{"formula": "cubic Ba₂YHfO₆", "sg": "Fm-3m", "xc": "GGA-PBEsol", "density of states within about 0.4 eV of the Fermi energy [states/eV per atom]": 0.802}
{"formula": "orthorhombic Y₄Ga₃Al", "sg": "Pmm2", "case": "neutral V_{Y} center (next to 2 Al and 5 Ga), supercell size: 32 atoms", "xc": "r²SCAN", "remark": "doubtful: the average over energy may be far from the value at the Fermi level itself, and can even change the other way", "density of states within about 0.4 eV of the Fermi energy [states/eV per atom]": 0.720}
{"formula": "tetragonal Sc₉HfAl₂", "sg": "P4/mmm", "case": "neutral V_{Sc} center (site 1 of 4), supercell size: 24 atoms", "xc": "r²SCAN-L", "density of states within about 0.4 eV of the Fermi energy [states/eV per atom]": 1.364}
{"formula": "delta-molybdenum mononitride", "sg": "P6₃mc", "case": "Mn_{Mo} center (site 1 of 2), 1 out of 16", "xc": "GGA-PBEsol", "density of states within about 0.4 eV of the Fermi energy [states/eV per atom]": 0.425}